First-principles data

r²SCAN molecular dynamics run on clean NbN(100), recoil ejection of N from the surface, outward normal impulse on an outermost nitrogen atom bound to the surface via 5 niobium neighbors, 0.78 nm² simulation cell at 0 K (remark: not checked against measurements) finished: threshold recoil energy = 7.72 eV, ratio of the threshold recoil energy to the frozen-atom removal energy = 1.08
HSE06 on r²SCAN geometries run on a-InGaZnO₄ model prepared by cooling at 3 K/ps, O atom (neighbours Ga at 1.86 Å (which has 3 O), Zn at 1.93 Å (4 O), In at 2.15 Å (5 O); 2.1 Å from the defect) at an O vacancy (charge 0; the missing O was bonded to 3 Ga; nearest metals Ga at 1.7 Å, Ga at 1.9 Å, Ga at 2.4 Å, Ga at 2.8 Å and Zn at 3.3 Å) (remark: such values missed their lab check; a learned potential made the glass) finished: quadrupole coupling C_Q of ¹⁷O = 5.26 MHz, field-gradient asymmetry η = 0.30
ωB97M-V/SMD//B3LYP-D4 run on Si–O bond-breaking reaction of HF with the titanium silicate cluster Si(OH)₃-OTi(OH)₃ in water, associative attack at 1 molar etchant, with 3 more water molecules included explicitly (remark: this method missed its lab check; the change with temperature is unreliable; the metal has fewer neighbors than in many solids, so may react far more easily than its film; the metal may hold too few waters; forms with a further bridge, which can be much lower, were left out) finished: Gibbs energy barrier at 80 °C (largest rise from the reactants or any minimum reached first) = 60.9 kJ/mol, log10 of the Eyring rate per bond in s⁻¹ (80 °C, 1 mol/L of etchant) = 3.9
r²SCAN+rVV10 run on clean Mo(110) surface, MoCl5 adsorbed on a full inhibitor layer of N,N-dimethylaniline (bound by PhNMe2 → C8H10N* + ½ H2; 2.0 per nm²), less one molecule per cell,, 1.54 nm² supercell (remark: not checked against measurements) finished: molecular adsorption energy (negative if bound) = -6.77 eV
one-shot HSE06 on r²SCAN+rVV10 orbitals and geometries run on unsupported 8-cation-layer (110) slab cleaved from ferroelectric o-ZrO₂ (Pca21), polar axis along c, 3 H₂O adsorbed on each surface per 37 Å² cell (remark: not checked against measurements; sensitive to the arrangement of H) finished: change in ionisation energy from the bare film (from the bulk band edge, mean of both faces) = -0.23 eV
transition-state theory on rev-vdW-DF2//r²SCAN+rVV10 run on bare Si0.5Ge0.5(100), with buckled dimers (p(2×2)), reaction SiH3Me → SiH2Me* + H* (SiH3Me = methylsilane), 1.22 nm² cell, gas at 10 Pa (remark: this method missed its lab check on sticking probabilities; a lower path may exist; one random arrangement of the alloy) finished: Arrhenius activation energy of the reaction from the adsorbed state (250 °C) = 0.44 eV, log10 of the rate constant of the reaction from the adsorbed state in s⁻¹ (250 °C) = 8.5, log10 of the reverse rate constant in s⁻¹ (250 °C) = -2.0, log10 of the forward rate per site in s⁻¹, ignoring the reverse reaction (250 °C) = 1.3
rev-vdW-DF2 run on Cl in place of one Si atom 0.6 Å below the Ni-terminated δ-Ni2Si(100) surface, axes b < a < c, Cl relaxes off the site finished: height of Cl above the clean surface's top atoms = 0.71 Å, displacement of Cl from the lattice site = 1.32 Å, distance from Cl to the nearest Ni = 2.30 Å, Bader charge of Cl = -0.51 e, largest displacement of a host atom = 0.21 Å
r²SCAN with half a core hole run on a-InZnO (In:Zn = 1:3), O atom (of a hydroxyl; neighbours Zn at 1.96 Å (which has 4 O), Zn at 2.10 Å (5 O), Zn at 2.13 Å (4 O); H at 0.981 Å; 0.98 Å from the defect) at interstitial H (charge +1; as a hydroxyl; nearest metals Zn at 2.5 Å, Zn at 2.5 Å, Zn at 2.6 Å, Zn at 2.6 Å and Zn at 2.6 Å), broadened by 1 eV, energy scale aligned to the experimental peak of ZnO (remark: not checked against measurements; a learned potential made the glass; includes a lasting rearrangement of the glass) finished: peak cross-section of the O K-edge absorption (1st of 2 peaks) = 0.97 Mb, peak cross-section of the O K-edge absorption (2nd of 2 peaks) = 1.28 Mb
DD-PBE0 on HSE06 geometries run on bixbyite indium oxide (Ia3̄, No. 206), N–H defect pair (N_O–Hᵢ), charge +1, spin 1/2, about C1 symmetry, nucleus: In with 5 O at 2.15 to 2.23 Å and 1 N at 2.19 Å, 2.19 Å from the atom with the most spin (remark: this charge is never the stable one) finished: net spin on the atom (in its Voronoi cell) = -0.006 electrons
r²SCAN+rVV10//rev-vdW-DF2 run on EtCpH adsorbed on the Rh(111) surface, EtCpH: 1-ethylcyclopentadiene (remark: the same calculation in rev-vdW-DF2 missed its lab check on binding energies; the slab's lower magnetic state isn't used) finished: harmonic free energy of adsorption at 10 Pa (200 °C) = -1.44 eV, harmonic free energy of adsorption at 10 Pa (300 °C) = -1.14 eV, harmonic free energy of adsorption at 10 Pa (400 °C) = -0.85 eV
r²SCAN+SOC run on InTaS2 (P63/mmc), r2SCAN structure (remark: without dispersion, so weakly bound layers or chains may lie too far apart) finished: mean Fermi velocity = 5.01 ×10⁵ m/s
harmonic transition-state theory on optB88-vdW//rev-vdW-DF2 run on RuO₃* → RuO₂* + O* on Ru(0001) precovered with 5.9 I/nm², surface cell area 1.02 nm² (remark: the same calculation in rev-vdW-DF2 missed its lab check on clean surfaces' barriers; the saddle has no imaginary mode on a rigid slab; any barrier to entering the layer is left out) finished: log10 of the reaction probability per collision from the gas (300 °C, if the layer doesn't block it) = 0.0